Computed values

| Compound | Case | Theory | Remark | Result |
|---|---|---|---|---|
| 1,4-di-tert-butyl-1,4-diazabutadiene adsorbed on α-cristobalite SiO2(101) with 4.9 single silanols per nm² | molecular adsorption, coverage 0.61 nm⁻² | rev-vdW-DF2//r²SCAN+rVV10 | the same calculation in r2SCAN+rVV10 missed its lab check | adsorption energy (negative if bound) -1.04 eV |
| cyclic C(CO)CHCHCHCH adsorbed on the Rh(211) surface | - | RPBE//rev-vdW-DF2 | the same calculation in rev-vdW-DF2 missed its lab check | adsorption energy (negative if bound) -2.01 eV; formation energy (against H2O(g), CH4(g) and H2(g)) 7.76 eV |
| atomic iodine adsorbed on the Si-terminated (112) surface of tetragonal MoSi$_2$ with 7.3 preadsorbed silicon atoms per nm² | 1.24 nm² surface supercell | optB88-vdW//rev-vdW-DF2 | the same calculation in rev-vdW-DF2 missed its lab check on clean surfaces; the surface itself rearranges; the layer rearranges into a lower form than its reference; the search may have missed a lower arrangement of the layer | adsorption energy (negative if bound) -2.57 eV; change in adsorption energy from the clean surface (positive if weaker) 0.16 eV |
| PH$_3$ adsorbed at the fluorinated ($\bar{1}$11) face of monoclinic ZrO$_2$, 18.0 F per square nanometre | molecular adsorption, coverage 0.75 nm⁻² | RPBE-D3//r²SCAN+rVV10 | not checked against measurements; the surface is metastable, as it has a lower form; a bond of the surface opens | adsorption energy (negative if bound) -0.44 eV |
| clean RuAl(110) with adsorbed HCl | molecular adsorption, coverage 1.00 nm⁻² | rev-vdW-DF2 | the same calculation in r2SCAN+rVV10 missed its lab check; at best metastable, as a reacted form is lower in r2SCAN+rVV10 | adsorption energy (negative if bound) -0.42 eV |
| cyclo[C(CH2)CHCHCHCH] adsorbed on Al/Sc-terminated Al3Sc(111) precovered with 12.1 N per nm² | 1.16 nm² surface supercell | RPBE//rev-vdW-DF2 | the same calculation in rev-vdW-DF2 missed its lab check on clean surfaces; the surface itself rearranges; the layer rearranges into a lower form than its reference; the layer has a lower arrangement that the search missed; may include a further rebuilding of the surface | adsorption energy (negative if bound) -1.87 eV; change in adsorption energy from the clean surface (positive if weaker) -0.67 eV |
| OH on the fluorinated rutile SnO$_2$(110) surface carrying 4.7 terminal and 4.7 bridging F atoms per nm² | molecular adsorption, coverage 0.78 nm⁻² | RPBE-D3//r²SCAN+rVV10 | not checked against measurements; depends on the slab's thickness | adsorption energy (negative if bound) -0.27 eV |
| SiCl$_4$ adsorbed on Si$_{0.5}$Ge$_{0.5}$(100) with OH on the Si and H on the Ge of each dimer, on alternate sides of the row | molecular adsorption, coverage 0.82 nm⁻² | rev-vdW-DF2//r²SCAN+rVV10 | not checked against measurements; one random arrangement of the alloy | adsorption energy (negative if bound) -0.33 eV |
| RhCp(CO)2 adsorbed on Al/Rh-terminated RhAl(110) | - | r²SCAN+rVV10//rev-vdW-DF2 | the same calculation in rev-vdW-DF2 missed its lab check | adsorption energy (negative if bound) -2.98 eV; formation energy (against Rh(s), CH4(g), H2O(g) and H2(g)) 8.46 eV |
| SiMe3(NMe2) adsorbed on a free monolayer of WS2 | molecular adsorption, coverage 0.72 nm⁻² | ωB97M-V//r²SCAN+rVV10 | not checked against measurements | adsorption energy (negative if bound) -0.66 eV |
| Pt(PF3)4 adsorbed on Si-terminated PtSi(011) (axes b < a < c) | - | rev-vdW-DF2 | this method missed its lab check | adsorption energy (negative if bound) -0.52 eV; formation energy (against Pt(s), HF(g), PH3(g) and H2(g)) -7.78 eV |
| adsorbed FNO on hydroxylated alpha-Al$_2$O$_3$(0001), 15.3 bridging OH/nm² | molecular adsorption, coverage 0.73 nm⁻² | RPBE-D3//r²SCAN+rVV10 | not checked against measurements | adsorption energy (negative if bound) -0.56 eV |
| AlMe3 adsorbed on chlorinated rutile TiO2(110), with 2.6 terminal Cl and 2.6 bridging Cl per nm² | molecular adsorption, coverage 0.87 nm⁻² | RPA+rSE@PBEsol//r²SCAN+rVV10 | not checked against measurements; depends on the slab's thickness; counts from the monomer, though the vapour can be largely dimers; at best metastable, as a reacted form is lower in r2SCAN+rVV10 | adsorption energy (negative if bound) -1.05 eV |
| N,N'-dimethylacetamidine adsorbed on bare Cu(111) | molecular adsorption, coverage 1.14 nm⁻² | vdW-DF2 | the same calculation in r2SCAN+rVV10 missed its lab check | adsorption energy (negative if bound) -0.67 eV |
| fluorinated wz-ZnO(10$\bar{1}$0) (11.9 F/nm²) with adsorbed HCl | molecular adsorption, coverage 0.75 nm⁻² | r²SCAN+rVV10 | not checked against measurements; the surface is metastable, as it has a lower form; at best metastable, as a reacted form is lower in r2SCAN+rVV10 | adsorption energy (negative if bound) -0.46 eV |
| cyclo[CH(SiI$_3$)CHCHCHCH]* on Si-terminated IrSi(011) (lattice axes b < a < c) | - | r²SCAN+rVV10//rev-vdW-DF2 | the same calculation in rev-vdW-DF2 missed its lab check | adsorption energy (negative if bound) -2.35 eV; formation energy (against HI(g), SiH4(g), CH4(g) and H2(g)) 2.14 eV |